crystal	symmetry	case	method	result
In3P2As	P6_3mc	-	r²SCAN	lowest ω_opt(Γ) (< 0 if imaginary) 31.08 cm-1; directionally averaged lattice thermal conductivity κL at 300 K 34.62 W/(m·K); lattice thermal conductivity κ⊥ (normal to c) at 300 K 37.35 W/(m·K); κL along the c axis at 300 K 29.16 W/(m·K); average lattice thermal conductivity of the isotopically pure crystal at 300 K 34.72 W/(m·K)
AuSnSb2	Cmmm	under an applied pressure of 0.5 GPa	rev-vdW-DF2	lowest ω_opt(Γ) (< 0 if imaginary) 34.49 cm-1